PET-OMat-S (machine-learned potential) gives SrCsP (space group R-3m, rhombohedral) (remark: without LO-TO splitting) an ω<sub>max</sub>(Γ) of 218 cm⁻¹. MACE-MPA-0 (machine-learned potential) predicts that Ga<sub>2</sub>Ti<sub>6</sub>O (space group P-3m1, trigonal) (remark: without LO-TO splitting) has an ω<sub>max</sub>(Γ) of 477 cm⁻¹. r2SCAN gives L12 CrPd3 (space group Pm-3m) (+4.5% shear strain between [110] and [001]) (remark: not the ground state; without LO-TO splitting) an ω<sub>max</sub>(Γ) of 230 cm⁻¹. GFN1-xTB (tight binding) gives Ga<sub>4</sub>PAs<sub>2</sub>Sb (space group I-42m, tetragonal) (remark: without LO-TO splitting) an ω<sub>max</sub>(Γ) of 301 cm⁻¹.